Computed values

| formula | space group | measured | method | remark | formation energy per atom [eV per atom] |
|---|---|---|---|---|---|
| Sr4IrPd | C2/c | - | PET-MAD-S 1.6 (machine-learned potential) | - | -0.29 |
| triclinic KHSe3 | P-1 | - | DFT-r2SCAN | doubtful: it includes the strain energy of another functional's geometry | -0.43 |
| tetragonal Sc2FeAg | P4/mmm | - | DFT-HSE06 | doubtful: it includes the strain energy of another functional's geometry | -0.02 |
| CaTa2O6 | C2/m | - | r2SCAN+D3(BJ)-ATM | - | -3.26 |
| rhombohedral Y2Pd6B | R-3m | - | DFT-HSE06 | doubtful: it includes the strain energy of another functional's geometry | -1.01 |
| Ti5NbCo4 | P4/mmm | - | PET-OMat-S (machine-learned potential) | - | -0.31 |
| orthorhombic InGa4P4Sb | Imm2 | - | r2SCAN+SOC | doubtful: it includes the strain energy of another functional's geometry | -0.39 |
| monoclinic SnWMoSe5S | Cm | - | r2SCAN+D3(BJ) | - | -0.45 |
| Mg3TaTi2Os6 | Cmmm | - | PET-MAD-S 1.6 (machine-learned potential) | - | -0.25 |
| monoclinic Pb4ZnSnHg2Te8 | C2/m | - | DFT-PBEsol | - | -0.22 |
| orthorhombic CdHg2Se2Te | Cmc21 | - | DFT-r2SCAN | - | -0.37 |
| VCo4Al5 | P4/mmm | - | DFT-HSE06 | doubtful: it includes the strain energy of another functional's geometry | -0.42 |
| monoclinic Au3Zn5Cu3 | Cm | - | DFT-PBEsol | - | -0.17 |
| MgLaY | I4mm | - | DFT-PBEsol | - | -0.03 |
| SrPdAl3 | I4mm | - | MACE-MPA-0 (machine-learned potential) | - | -0.54 |
| Pd8SnPb3 | Pm | - | PET-MAD-S 1.6 (machine-learned potential) | - | -0.34 |
| cubic PdNi5Se8 | F-43m | - | DFT-PBEsol | - | -0.34 |
| tetragonal MgCo4Ge6 | I-42m | - | DFT-PBEsol | - | -0.33 |
| YRhAu2 | I-4m2 | - | DFT-HSE06 | doubtful: it includes the strain energy of another functional's geometry | -0.71 |
| trigonal CoAg4Cu3 | P3m1 | - | MACE-MPA-0 (machine-learned potential) | - | 0.21 |
| tetragonal Hf4IrAu | P4/mmm | - | r2SCAN+D3(BJ) | doubtful: it includes the strain energy of another functional's geometry | -0.59 |
| monoclinic Na5AgAs2S8 | Pm | - | PET-OMAD-S (machine-learned potential) | - | -0.60 |
| Ge3Si2C | Cm | - | N12 | doubtful: it includes the strain energy of another functional's geometry | 0.28 |
| cubic Rb2WBr6 | Fm-3m | formation enthalpy -1106 kJ/mol (single crystal, 298 K) | MS-PBEl | doubtful: it includes the strain energy of another functional's geometry | -1.00 |